DFT results

Compound; Space group; Theory; Result
Ba3Pd7Au2; R-3m; r2SCAN meta-GGA; "states at the Fermi level per eV per atom of its element (Ba 5d) 0.11; states at the Fermi level per eV per atom of its element (Pd 4d) 0.21; states at the Fermi level per eV per atom of its element (Au 5d) 0.031"
orthorhombic SrPd₂Ag₁₀; Fmmm, #69; r2SCAN meta-GGA; "states at the Fermi level per eV per atom of its element (Sr 4d) 0.43; states at the Fermi level per eV per atom of its element (Pd 4d) 0.27; states at the Fermi level per eV per atom of its element (Ag 4d) 0.043"
tetragonal EuYPb₆; P4/mmm, #123; r2SCAN meta-GGA; "states at the Fermi level per eV per atom of its element (Eu 5d) 0.45; states at the Fermi level per eV per atom of its element (Eu 4f) 0.34; states at the Fermi level per eV per atom of its element (Y 4d) 0.76; states at the Fermi level per eV per atom of its element (Pb 6s) 0.074; states at the Fermi level per eV per atom of its element (Pb 6p) 0.50"
tetragonal Y₂Ir₄ZnSn₃; P4̄m2, #115; r2SCAN meta-GGA; "states at the Fermi level per eV per atom of its element (Y 4d) 0.72; states at the Fermi level per eV per atom of its element (Ir 5d) 0.48; states at the Fermi level per eV per atom of its element (Zn 3d) 0.016; states at the Fermi level per eV per atom of its element (Sn 5s) 0.057; states at the Fermi level per eV per atom of its element (Sn 5p) 0.39"
tetragonal NiPtAu₂; P4mm, #99; r2SCAN meta-GGA; "states at the Fermi level per eV per atom of its element (Ni 3d) 1.32; states at the Fermi level per eV per atom of its element (Pt 5d) 0.75; states at the Fermi level per eV per atom of its element (Au 5d) 0.12"
tetragonal AcZnAl₃; I4mm, #107; r2SCAN meta-GGA; "states at the Fermi level per eV per atom of its element (Ac 6d) 0.32; states at the Fermi level per eV per atom of its element (Ac 5f) 0.10; states at the Fermi level per eV per atom of its element (Zn 3d) 0.008; states at the Fermi level per eV per atom of its element (Al 3p) 0.17"
monoclinic PtGe₁₃Si₁₇P; Pm, #6; r2SCAN meta-GGA; "states at the Fermi level per eV per atom of its element (Pt 5d) 0.24; states at the Fermi level per eV per atom of its element (Ge 4s) 0.007; states at the Fermi level per eV per atom of its element (Ge 4p) 0.034; states at the Fermi level per eV per atom of its element (Si 3p) 0.046; states at the Fermi level per eV per atom of its element (P 3p) 0.16"
tetragonal MoMnRh₂; I4/mmm, #139; r2SCAN meta-GGA; "states at the Fermi level per eV per atom of its element (Mo 4d) 0.90; states at the Fermi level per eV per atom of its element (Mn 3d) 0.61; states at the Fermi level per eV per atom of its element (Rh 4d) 0.61"
hexagonal Ni₂Sn₃; P6₃/mmc, #194; r2SCAN meta-GGA; "states at the Fermi level per eV per atom of its element (Ni 3d) 0.33; states at the Fermi level per eV per atom of its element (Sn 5s) 0.043; states at the Fermi level per eV per atom of its element (Sn 5p) 0.22"
trigonal YRh₃In₂; P3̄m1, #164; r2SCAN meta-GGA; "states at the Fermi level per eV per atom of its element (Y 4d) 0.22; states at the Fermi level per eV per atom of its element (Rh 4d) 0.32; states at the Fermi level per eV per atom of its element (In 5s) 0.013; states at the Fermi level per eV per atom of its element (In 5p) 0.22"
monoclinic Mg₃Au₄Ga₇; C2/m, #12; r2SCAN meta-GGA; "states at the Fermi level per eV per atom of its element (Au 5d) 0.068; states at the Fermi level per eV per atom of its element (Ga 4s) 0.087; states at the Fermi level per eV per atom of its element (Ga 4p) 0.31"
antiperovskite Mn3SnN; Pm-3m; r2SCAN meta-GGA; "states at the Fermi level per eV per atom of its element (Mn 3d) 0.35; states at the Fermi level per eV per atom of its element (Sn 5s) 0.031; states at the Fermi level per eV per atom of its element (Sn 5p) 0.31; states at the Fermi level per eV per atom of its element (N 2p) 0.071"
tetragonal NiZnGe; P4/nmm, #129; r2SCAN meta-GGA; "states at the Fermi level per eV per atom of its element (Ni 3d) 0.71; states at the Fermi level per eV per atom of its element (Zn 3d) 0.015; states at the Fermi level per eV per atom of its element (Ge 4s) 0.043; states at the Fermi level per eV per atom of its element (Ge 4p) 0.53"
tetragonal Y₁₁Si₁₀; I4/mmm, #139; r2SCAN meta-GGA; "states at the Fermi level per eV per atom of its element (Y 4d) 0.74; states at the Fermi level per eV per atom of its element (Si 3p) 0.19"
cubic WCo₇; Fm3̄m, #225; r2SCAN meta-GGA; "states at the Fermi level per eV per atom of its element (W 5d) 0.73; states at the Fermi level per eV per atom of its element (Co 3d) 0.87"
rhombohedral Mg₄TiTa₃N₈; R3̄m, #166; r2SCAN meta-GGA; "states at the Fermi level per eV per atom of its element (Ti 3d) 0.94; states at the Fermi level per eV per atom of its element (Ta 5d) 0.64; states at the Fermi level per eV per atom of its element (N 2p) 0.12"
tetragonal V₂Pd₉Cu; P4/mmm, #123; r2SCAN meta-GGA; "states at the Fermi level per eV per atom of its element (V 3d) 1.84; states at the Fermi level per eV per atom of its element (Pd 4d) 0.77; states at the Fermi level per eV per atom of its element (Cu 3d) 0.32"
LaAuIn2; Cmcm; r2SCAN meta-GGA; "states at the Fermi level per eV per atom of its element (La 5d) 0.72; states at the Fermi level per eV per atom of its element (La 4f) 0.085; states at the Fermi level per eV per atom of its element (Au 5d) 0.11; states at the Fermi level per eV per atom of its element (In 5s) 0.084; states at the Fermi level per eV per atom of its element (In 5p) 0.25"
Dy2Fe17C3; R-3m; r2SCAN meta-GGA; "states at the Fermi level per eV per atom of its element (Dy 5d) 0.49; states at the Fermi level per eV per atom of its element (Fe 3d) 0.41; states at the Fermi level per eV per atom of its element (C 2p) 0.60"
Ca2PtZn4Ge3; P-4m2; r2SCAN meta-GGA; "states at the Fermi level per eV per atom of its element (Ca 3d) 0.29; states at the Fermi level per eV per atom of its element (Pt 5d) 0.24; states at the Fermi level per eV per atom of its element (Zn 3d) 0.012; states at the Fermi level per eV per atom of its element (Ge 4s) 0.026; states at the Fermi level per eV per atom of its element (Ge 4p) 0.33"
tetragonal Ba₂Pd₃AuIn₄; P4̄m2, #115; r2SCAN meta-GGA; "states at the Fermi level per eV per atom of its element (Ba 5d) 0.60; states at the Fermi level per eV per atom of its element (Pd 4d) 0.18; states at the Fermi level per eV per atom of its element (Au 5d) 0.084; states at the Fermi level per eV per atom of its element (In 5s) 0.068; states at the Fermi level per eV per atom of its element (In 5p) 0.70"
monoclinic Y₃Pt₄In₂; C2/m, #12; r2SCAN meta-GGA; "states at the Fermi level per eV per atom of its element (Y 4d) 0.67; states at the Fermi level per eV per atom of its element (Pt 5d) 0.20; states at the Fermi level per eV per atom of its element (In 5s) 0.047; states at the Fermi level per eV per atom of its element (In 5p) 0.50"
tetragonal Co₅Ir₄; I4/mmm, #139; r2SCAN meta-GGA; "states at the Fermi level per eV per atom of its element (Co 3d) 0.96; states at the Fermi level per eV per atom of its element (Ir 5d) 1.07"
cubic Ba₄Nb₃VO₁₂; Im3̄m, #229; r²SCAN+U; "states at the Fermi level per eV per atom of its element (Ba 5d) 0.027; states at the Fermi level per eV per atom of its element (Nb 4d) 0.77; states at the Fermi level per eV per atom of its element (V 3d) 0.079; states at the Fermi level per eV per atom of its element (O 2p) 0.042"
orthorhombic Ti₂NiGa₃; Pmm2, #25; r2SCAN meta-GGA; "states at the Fermi level per eV per atom of its element (Ti 3d) 0.73; states at the Fermi level per eV per atom of its element (Ni 3d) 0.57; states at the Fermi level per eV per atom of its element (Ga 4s) 0.012; states at the Fermi level per eV per atom of its element (Ga 4p) 0.10"
hexagonal LiHoGe; P6̄2m, #189; r2SCAN meta-GGA; "states at the Fermi level per eV per atom of its element (Ho 5d) 0.061; states at the Fermi level per eV per atom of its element (Ge 4s) 0.001; states at the Fermi level per eV per atom of its element (Ge 4p) 0.056"
trigonal BaSbTeO₆; P312, #149; r2SCAN meta-GGA; "states at the Fermi level per eV per atom of its element (Ba 5d) 0.072; states at the Fermi level per eV per atom of its element (Sb 5s) 0.039; states at the Fermi level per eV per atom of its element (Sb 5p) 0.005; states at the Fermi level per eV per atom of its element (Te 5s) 0.85; states at the Fermi level per eV per atom of its element (Te 5p) 0.005; states at the Fermi level per eV per atom of its element (O 2p) 0.29"
Ag2FeF8; P-3m1; r²SCAN+U; "states at the Fermi level per eV per atom of its element (Ag 4d) 0.23; states at the Fermi level per eV per atom of its element (Fe 3d) 0.25; states at the Fermi level per eV per atom of its element (F 2p) 0.10"
tetragonal MgIr₃Ga₂; P4/mmm, #123; r2SCAN meta-GGA; "states at the Fermi level per eV per atom of its element (Ir 5d) 0.21; states at the Fermi level per eV per atom of its element (Ga 4s) 0.008; states at the Fermi level per eV per atom of its element (Ga 4p) 0.075"
monoclinic RhPd₂Pt₆; C2/m, #12; r2SCAN meta-GGA; "states at the Fermi level per eV per atom of its element (Rh 4d) 1.59; states at the Fermi level per eV per atom of its element (Pd 4d) 0.94; states at the Fermi level per eV per atom of its element (Pt 5d) 1.05"
tetragonal K₅CdF₈; I4̄, #82; r2SCAN meta-GGA; "states at the Fermi level per eV per atom of its element (Cd 4d) 0.10; states at the Fermi level per eV per atom of its element (F 2p) 1.31"
Rb5Np2O8(O2)2; C2/m; r2SCAN meta-GGA; "states at the Fermi level per eV per atom of its element (Np 6d) 0.006; states at the Fermi level per eV per atom of its element (Np 5f) 0.31; states at the Fermi level per eV per atom of its element (O 2p) 0.45"